DFT results

Calculations on a near-interfacial As DB site (backed by one In and two Ga) with chlorine added to it in the Al2O3/In0.5Ga0.5As(110) heterostructure (0.6 Å into the In0.5Ga0.5As from interface 1, the upper (110) face of In0.5Ga0.5As against Al2O3) with HSE06 (remark: one site in one model; shallow levels aren't counted; a lower structure may be missing; the passivant doesn't stay bonded at the defect; the defect moves or rebonds away from this site; its depth differs with its charge) yield a most stable defect charge state with the Fermi energy at the valence-band maximum of In0.5Ga0.5As of 0.00 e and an equilibrium charge state with E_F at the conduction band edge of In0.5Ga0.5As of -2 e. Calculations on a vacant In site close to the coherent, pseudomorphic In0.5Ga0.5As/InP(001) interface (8.1 Å into the In0.5Ga0.5As from interface 1, at a site bonded to 4 As) with HISS (remark: one site in one model; shallow levels aren't counted; the defect moves or rebonds away from this site) yield a most stable defect charge state with the Fermi energy at the valence-band maximum of In0.5Ga0.5As of 3 e and an equilibrium charge state with E_F at the conduction band edge of In0.5Ga0.5As of -3 e.